Simulation summary

TiMoCSn (Pmm2) by r²SCAN+rVV10 -> DOS within ~0.2 eV of E$_{F}$ 0.972 states/eV per atom
W (Im$\bar{3}$m), -2% (001) biaxial strain by GFN1-xTB (tight binding) -> E(ε) − E(0) 18.56 meV atom⁻¹, mean in-plane stress σ$_{∥}$ (positive = tensile) -8.500 GPa
In (Im$\bar{3}$m), +1% axial strain in the [111] direction by revPBE+SOC -> DOS within ~0.2 eV of E$_{F}$ 0.469 states/eV per atom, avg. Fermi velocity v$_{F}$ 14.39 10⁵ m/s
Ti$_{4}$Ru$_{5}$Ni (P4/mmm), -0.5% (110) biaxial strain by PET-OMat-S (machine-learned potential) -> E(ε) − E(0) 0.796 meV atom⁻¹, mean in-plane stress σ$_{∥}$ (positive = tensile) -1.837 GPa
TaNb$_{3}$As$_{2}$P$_{2}$ (Cm) by GGA-PBEsol -> cell parameter a 11.93 angstrom, b 3.364 angstrom, lattice constant c 6.783 angstrom, density 8.538 g cm⁻³, nearest-neighbor distance averaged over all atoms 2.536 angstrom, conventional unit cell angle β 106.4 degrees
EuPdPtAs2 (P4/nmm) by GGA-PBE (remark: doubtful) -> DOS within ~0.2 eV of E$_{F}$ 0.969 states/eV per atom, spin polarisation near the Fermi level 53.61 %
Mg$_{3}$S$_{2}$Se (I4/mmm) by TPSS -> heat of formation -1.5 eV atom⁻¹
Cd$_{2}$Hg$_{3}$ZnTe$_{6}$ (P3m1), ordered, space group P3m1, 40% unlike pairs by HSE06 (remark: doubtful: it includes the strain energy of another functional's geometry) -> energy measured from that of the P3m1 ordering with an unlike-pair fraction of 20% 1.127 meV atom⁻¹
Y2ScBN4 (P2/m) by GGA-PBEsol -> heat of formation -0.9 eV atom⁻¹
Zr4Al3C6 (P63/mmc), -3% uniaxial strain along [0001] by MACE-MPA-0 (machine-learned potential) -> average volume per atom 12 A^3/atom
Nb$_{3}$Sb (Pm$\bar{3}$n), -1% (111) biaxial strain by PET-OMat-S (machine-learned potential) -> E(ε) − E(0) 2.583 meV atom⁻¹, mean in-plane stress σ$_{∥}$ (positive = tensile) -2.216 GPa
orthorhombic YNiO$_{3}$ perovskite by PET-OMat-S (machine-learned potential) -> average volume per atom 11 A^3/atom
EuAuCd (Pnma) by PBE+U -> maximum local spin moment 6.750 Bohr magnetons
Heusler Co$_{2}$MnSi (Fm$\bar{3}$m), same cell size and shape as Co$_{2}$MnGa by r²SCAN -> DOS within ~0.2 eV of E$_{F}$ 0.298 states/eV per atom, avg. Fermi velocity v$_{F}$ 5.452 10⁵ m/s, spin polarisation near the Fermi level 94.73 %, shear modulus (VRH average) 110.5 GPa, E$_{VRH}$ 276.8 GPa, c$_{11}$ 290.0 GPa
Ni2AuSn (Cmcm), -2.4% uniaxial strain along [100] by PET-MAD-S 1.6 (machine-learned potential) -> average volume per atom 14 A^3/atom
LaBiFe$_{2}$O$_{6}$ (R32) by GGA-PBEsol -> cell parameter a 5.461 angstrom, lattice constant c 13.01 angstrom, density 8.239 g cm⁻³, nearest-neighbor distance averaged over all atoms 2.031 angstrom, minimum first-shell distance around O 1.932 angstrom, maximum distance from O to its first-shell neighbors 1.952 angstrom